Simulation summary

m-HfO2, Y–N complex (Y_Hf–N_O), charge +4, at a 3-fold site of O, C1 symmetry, local vibrational mode: the 2nd highest of 3, mainly a stretch of O-N by PBEsol at r²SCAN's lattice (remark: its lab check passed, but had no case like this) → harmonic wavenumber 1158 cm-1
ordered Hf0.5Zr0.5O2 [Pc], Sr–C complex (Sr_Hf–C_O), polar orthorhombic phase, Hf and Zr in alternate (001) planes, charge +4, at a 3-fold site of O, C1 symmetry, local vibrational mode: the 2nd highest of 5 by RPBE at r²SCAN's lattice (remark: its lab check passed, but had no case like this; the structure changed as it relaxed) → harmonic wavenumber 1421 cm-1
wurtzite GaN [P6_3mc], Mg–B complex (Mg_Ga–B_Ga), charge -1, C1 symmetry, local vibrational mode: the highest of 8 by HSE06 at r²SCAN's lattice → harmonic wavenumber 821 cm-1
alpha-cristobalite SiO2 (101) surface carrying 4.9 × 10¹⁴ NH2/cm², band of the rock of CH3 bonded to Si (mixed with the antisymmetric Si-C stretch of CH3 bonded to Si; the 3rd highest in wavenumber of 3 such; 2 modes per cell) at the reacting site after the step N-H* + SiMe3(NMe2) → N-SiMe3* + HNMe2, supercell cross-section 1.6 nm² by PBEsol (remark: such values missed their lab check in r2SCAN+rVV10; one of several forms of this termination; the product may have lower forms) → harmonic wavenumber (intensity-weighted mean) 665 cm-1
β-Si3N4(0001) (NH2: 6.0 nm⁻², NH: 6.0 nm⁻²), band of the antisymmetric deformation of CH3 bonded to N (4 modes per cell) at the reacting site after the step N-H* + SiMe3(NMe2) → N-SiMe2(NMe2)* + CH4, supercell cross-section 1.5 nm² by rev-vdW-DF2 (remark: such values missed their lab check in r2SCAN+rVV10; the product may have lower forms) → harmonic wavenumber (intensity-weighted mean) 1443 cm-1
gaseous BaCl2⁺, doublet, cation of: barium dichloride by ωB97X-D3(BJ) → harmonic wavenumber (mode 1 of 3 in ascending order) 205 cm-1, harmonic wavenumber (mode 2 of 3 in ascending order) 220 cm-1, harmonic wavenumber (mode 3 of 3 in ascending order) 308 cm-1
bare Si(001)-2×1, band of the Si-H stretch of SiH bonded to three Si (one mode per cell) at the reacting site after the step SiH3CH3(g) → SiH2CH3* + H* (at the two atoms of one dimer (bare Si and bare Si)), supercell cross-section 2.4 nm² by rev-vdW-DF2 (remark: the product may have lower forms) → harmonic wavenumber 2072 cm-1
clean Si0.75Ge0.25(001)-2×1, band of the umbrella of GeH3 bonded to Si (one mode per cell) at the reacting site after the step GeH4(g) → GeH3* + H* (at the two atoms of one dimer (bare Si and bare Si)), supercell cross-section 2.4 nm² by PBEsol (remark: the product may have lower forms) → harmonic wavenumber 736 cm-1
β-Ga2O3 [C2/m], Sn–C complex (Sn_Ga–C_O), charge -1, at a 4-fold site of O and a 6-fold site of Ga, C1 symmetry, local vibrational mode: the only one, mainly a stretch of Ga-C by r2SCAN (remark: its lab check passed, but had no case like this) → harmonic wavenumber 919 cm-1, harmonic wavenumber (¹³C in place of ¹²C at the defect's C) 887 cm-1
gaseous Si(NH2), name: amidosilicon by ωB97X-D3(BJ) → harmonic wavenumber (mode 1 of 6 in ascending order) 576 cm-1, harmonic wavenumber (mode 2 of 6 in ascending order) 735 cm-1, harmonic wavenumber (mode 3 of 6 in ascending order) 880 cm-1, harmonic wavenumber (mode 4 of 6 in ascending order) 1589 cm-1, harmonic wavenumber (mode 5 of 6 in ascending order) 3565 cm-1, harmonic wavenumber (mode 6 of 6 in ascending order) 3652 cm-1
alpha-Al2O3, H–N complex (H_i–N_O), charge 0, C1 symmetry, local vibrational mode: the 3rd highest of 3, a bend or wag of H across its bond to N by HSE06 at r²SCAN's lattice → harmonic wavenumber 986 cm-1
4H-SiC [P63mc], As on Si's site next to C on Si's site, 4H polytype, charge +1, C1 symmetry, local vibrational mode: the highest of 6 found about its light atoms, mostly of atoms other than the defect's C, in a phonon gap by r2SCAN (remark: its lab check passed, but had no case like this; the defect has a further local mode, which wasn't calculated) → harmonic wavenumber 717 cm-1
ZB GaAs, H–H complex (H_i–H_i), charge 0, Cs but nearly D2d symmetry, local vibrational mode: the highest of 4, mainly a stretch of H-H by PBEsol at r²SCAN's lattice → harmonic wavenumber (64-site cell, one k-point) 3801 cm-1